First-principles data

At the DFT (PBEsol) level, rhombohedral Sc₂InAlN₄ (R3m) ((0001) in-plane biaxial strain of +1%) shows a calculated bandgap of 0.90 eV.

According to DFT (PBEsol), YLaAl2O6 (R3) has an average volume per atom of 11.7 A^3/atom.